Computed values

1. Cu$_2$SiSe$_4$ (101) surface [I-42m], 4.7 Å film: vdW-DF3-opt1 electronic density of states near the Fermi level (within about 0.2 eV) 1.045 states/eV per atom
2. Cu$_5$Sb (010) surface [C2/m], 7.5 Å film: r2SCAN+SOC (remark: doubtful) electronic density of states near the Fermi level (within about 0.2 eV) 0.200 states/eV per atom
3. Nb$_5$Pd$_4$Au (110) surface [P4/mmm], 7.9 Å film: LDA electronic density of states near the Fermi level (within about 0.2 eV) 1.032 states/eV per atom
4. Ba$_2$MnO$_4$ [I4/mmm]: PBEsol (remark: not the ground state) electronic density of states near the Fermi level (within about 0.2 eV) 0.166 states/eV per atom, spin polarization ratio near the Fermi energy 99.79 %, highest spin moment of any atom 2.476 μB
5. ZrTa$_3$Ga$_2$ (110) surface [Fmm2], 8.9 Å film: PBEsol electronic density of states near the Fermi level (within about 0.2 eV) 0.803 states/eV per atom
6. TiPd$_2$Sn (100) surface [I4/mmm], 4.3 Å film: PBEsol electronic density of states near the Fermi level (within about 0.2 eV) 0.844 states/eV per atom
7. MnCo$_5$ [P4/mmm]: LDA (remark: doubtful) electronic density of states near the Fermi level (within about 0.2 eV) 1.494 states/eV per atom, spin polarization ratio near the Fermi energy -22.07 %, highest spin moment of any atom 1.513 μB
8. Nb2PtAl3 [P63/mmc], (10-10) surface, 9.0 Å film: BEEF-vdW electronic density of states near the Fermi level (within about 0.2 eV) 0.675 states/eV per atom